First-principles data

compound	symmetry	case	method	surface energy [J m⁻²]
Co$_2$ZnGa$_4$Ge(110) slab	P2	spin-restricted	r²SCAN+rVV10	1.28
Pt$_4$AlSnGe$_2$(010) slab	Cmc2$_1$	-	r²SCAN	1.26
CdAl3PbAs5	P1	(23-2) surface	r²SCAN	0.69
Sr$_2$BiInS$_5$(021) slab	Cmc2$_1$	-	r²SCAN+rVV10	0.65
Nb$_3$WB$_4$(100) slab	Amm2	-	r²SCAN	3.32
Cs$_5$RbPtTe$_2$(122) slab	Amm2	-	r²SCAN+rVV10	0.31
BiGeTeSeI(0001) slab	R3m	-	r²SCAN+D4	0.11
CuNbO$_3$(11$\bar{1}$) slab	C2/m	-	r²SCAN+U	0.51
Zr$_4$W$_3$Re$_5$(01$\bar{1}$5) slab	R$\bar{3}$m	-	r²SCAN	3.04
Ti$_4$Au$_5$C$_3$(0001) slab	P6$_3$/mmc	-	r²SCAN	0.93
NdSmAl$_2$O$_6$(11$\bar{2}$0) slab	R32	-	r²SCAN	1.64
Ni$_{12}$Ge$_3$Te$_2$(001) slab	I4mm	spin-restricted	r²SCAN+rVV10	0.50
AuGa$_2$AlAs$_2$Te$_2$(001) slab	P$\bar{4}$m2	-	r²SCAN+rVV10	0.27
TiW$_2$Sn(001) slab	P4/nmm	-	r²SCAN	0.30
ThTiN$_2$(110) slab	Pnma	-	r²SCAN	1.71
YCo$_3$GeB(20$\bar{2}$1) slab	P6/mmm	-	r²SCAN	2.14
YbAlV2O8	C2/m	(11-2) surface	r²SCAN	0.70
Ba$_3$Pd$_2$(0001) slab	P6$_3$/mmc	-	r²SCAN	0.25
Mg$_2$GeTe$_4$(311) slab	Fd$\bar{3}$m	-	r²SCAN+rVV10	0.31
Pt$_7$Ge(110) slab	I4mm	-	r²SCAN	1.35
Rh$_2$InGa(210) slab	Fm$\bar{3}$m	-	r²SCAN+rVV10	1.72
Lu$_2$I$_2$Cl(40$\bar{3}$) slab	C2/m	-	r²SCAN+rVV10	0.10
emplectite BiCuS$_2$(001) slab	-	-	r²SCAN+D4	0.38
TbNiSiH$_2$(10$\bar{1}$2) slab	P6$_3$/mmc	different surface termination, without spin polarization	r²SCAN	1.51
PtInSn(110) slab	F$\bar{4}$3m	-	r²SCAN	0.90
Sc$_2$HfGe$_4$Se$_9$($\bar{1}$11) slab	P$\bar{1}$	-	r²SCAN+rVV10	0.32
LaO	P-3m1	(01-13) surface	r²SCAN+rVV10	0.86
Sr$_2$SmNbO$_6$(010) slab	P2$_1$/c	-	r²SCAN	1.09
PbInTeI	C2/m	(100) surface	r²SCAN+rVV10	0.22
BeSiN$_2$ (beryllium silicon nitride)	P$\bar{4}$m2	(113) face	r²SCAN	3.11
MnFeCo(10$\bar{1}$) slab	P2$_1$/m	-	r²SCAN	2.10
Pt7IrO15F	P32	(10-10) surface	r²SCAN	1.66